First-principles data

Within DFT-r2SCAN, Ti5Sr2Ba3O15 [C2/m, #12] is found to have a lattice parameter c of 6.860 Å.